Calculated properties

## Ag2In3, thin (0001)-oriented layer, about 12 Å thick, with Sb for the outermost In
r2SCAN+rVV10 results
remark: doubtful
density of states within about 0.2 eV of the Fermi level: 0.416 states/eV per atom

## Li6AgZn (R-3m)
r2SCAN results
density of states within about 0.2 eV of the Fermi level: 0.410 states/eV per atom

## ReRu (R-3m)
RPBE results
density of states within about 0.2 eV of the Fermi level: 0.989 states/eV per atom
mean Fermi velocity: 5.590 10⁵ m/s

## Pt2GeSi (100) surface (Pmn21), 5.4 Å film
WC results
density of states within about 0.2 eV of the Fermi level: 0.423 states/eV per atom